DFT results

Task: estimate the DFT-HSE06 result for O₃SnZn (R3̄c).
Answer: D_calc 6.734 g/cc, mean NN distance 1.954 Å, lattice constant a 5.309 Å, lattice parameter c 14.07 Å and mean Zn–neighbor distance (3 nearest neighbors) 1.927 Å

Task: estimate the DFT-r2SCAN result for Ga₂Hf₅Ru₄Sc (I4/mmm).
Answer: D_calc 11.89 g/cc, mean NN distance 2.788 Å, lattice constant a 4.627 Å, lattice parameter c 19.32 Å, mean Sc–neighbor distance (14 nearest neighbors) 3.005 Å and mean Hf–neighbor distance (14 nearest neighbors) 3.006 Å

Task: estimate the DFT-r2SCAN result for Cd₄SSe₅Sn₄Te₂ (I4mm).
Answer: D_calc 6.342 g/cc, mean NN distance 2.830 Å, lattice constant a 5.924 Å, lattice parameter c 23.98 Å, mean Se–neighbor distance (6 nearest neighbors) 2.971 Å and mean S–neighbor distance (6 nearest neighbors) 2.943 Å

Q: What does DFT-PBEsol give for Co₃Cu₃Ni₅ (Cm)?
A: The D_calc is 9.387 g/cc, the mean NN distance is 2.444 Å, the lattice constant a is 12.63 Å, the b is 3.477 Å, the lattice parameter c is 5.503 Å and the β (conventional cell) is 104.7 degrees.

Task: estimate the DFT-r2SCAN result for AgCaCu₃Ni (Cm).
Answer: D_calc 7.537 g/cc, mean NN distance 2.620 Å, mean Cu–neighbor distance (6 nearest neighbors) 2.490 Å and mean Ni–neighbor distance (6 nearest neighbors) 2.497 Å

Q: What does DFT-PBEsol give for Br₂Cl₄Cs₂Ru (I4/mmm)?
A: The D_calc is 4.103 g/cc, the mean NN distance is 2.644 Å, the lattice constant a is 7.373 Å, the lattice parameter c is 9.952 Å and the mean Cs–neighbor distance (12 nearest neighbors) is 3.639 Å.

Q: What does DFT-PBEsol give for Al₄CoMn₈Ni₃ (P4̄3m) (remark: doubtful)?
A: The D_calc is 7.074 g/cc, the mean NN distance is 2.455 Å, the lattice constant a is 5.684 Å, the mean Co–neighbor distance (8 nearest neighbors) is 2.453 Å and the mean Ni–neighbor distance (8 nearest neighbors) is 2.464 Å.

Q: What does DFT-r2SCAN give for Cd₅S₈Sn₃ (Pmm2)?
A: The D_calc is 5.544 g/cc, the mean NN distance is 2.736 Å, the lattice constant a is 3.952 Å, the b is 11.30 Å, the lattice parameter c is 7.878 Å and the mean Cd–neighbor distance (6 nearest neighbors) is 2.765 Å.

Q: What does DFT-r2SCAN give for Zr2Ti2As4TeSe3 (C2)?
A: The D_calc is 6.522 g/cc, the mean NN distance is 2.650 Å, the lattice constant a is 6.347 Å, the b is 12.73 Å, the lattice parameter c is 6.349 Å and the β (conventional cell) is 110.7 degrees.

Q: What does DFT-PBEsol give for Co₂Ge₂Ni₃Ru₃Si₆ (P1)?
A: The D_calc is 7.895 g/cc, the mean NN distance is 2.344 Å, the lattice constant a is 6.423 Å, the b is 6.468 Å, the lattice parameter c is 6.470 Å and the mean Ni–neighbor distance (13 nearest neighbors) is 2.607 Å.

Q: What does DFT-r2SCAN give for La₃O₆Sc₂Y (C2/m)?
A: The D_calc is 4.791 g/cc, the mean NN distance is 2.153 Å, the lattice constant a is 6.650 Å, the b is 11.51 Å, the lattice parameter c is 6.645 Å and the β (conventional cell) is 109.5 degrees.

Task: estimate the DFT-r2SCAN result for GeHf₃Si₂Zr₃ (P6̄2m).
Answer: D_calc 8.896 g/cc, mean NN distance 2.770 Å, lattice constant a 7.331 Å, lattice parameter c 3.761 Å and mean Hf–neighbor distance (12 nearest neighbors) 3.040 Å